Calculated properties

Q: What does PBEsol give for the layered α-AlLiO2(11-20) surface (film 14.0 angstroms in thickness)?
A: The surface energy is 2.20 J/m².

Task: estimate the PET-OMAD-S+D3(BJ) (machine-learned potential) result for the tetragonal HgCd2Te3(1 0 0) surface (space group I-4m2) (film 4.7 angstroms in thickness).
Answer: surface energy 0.40 J/m²

Measurements on the (110) surface of InP (F-43m) find a surface energy of 0.86 J/m² (single crystal, (110) face, indentation bend fracture).
Task: estimate the PBE result for the cubic InP(1 1 0) surface (space group F-43m) (film 8.4 angstroms in thickness).
Answer: surface energy 0.57 J/m²

Task: estimate the PBE result for the (100) surface of orthorhombic MgSiN2 (space group Pna21) (10.6 Å film).
Answer: surface energy 1.84 J/m²

Q: What does PBE give for the (11-20) surface of Ga3PAsSb (space group P3m1) (8.1 Å film) (remark: doubtful: it includes the strain energy of another functional's geometry)?
A: The surface energy is 0.46 J/m².

Task: estimate the PBE result for the (11-20) surface of ScInAl2N4 (space group P3m1) (5.0 Å film) (remark: doubtful: it includes the strain energy of another functional's geometry).
Answer: surface energy 1.53 J/m²

Task: estimate the revPBE result for the cubic GaInPt(1 1 0) surface (space group F-43m) (film 8.7 angstroms in thickness) (remark: doubtful: it includes the strain energy of another functional's geometry).
Answer: surface energy 0.75 J/m²

Task: estimate the LDA result for the (110) surface of CoAgCu (space group I4mm) (5.5 Å film).
Answer: surface energy 1.81 J/m²